First-principles data

Within DFT (LDA), Ag3In (space group Pmm2) is found to have a calculated bandgap energy of 0.00 eV. tin germanide (SnGe) (space group P-3m1, no. 164) was studied in HSEsol, where its calculated bandgap energy equals 0.00 eV.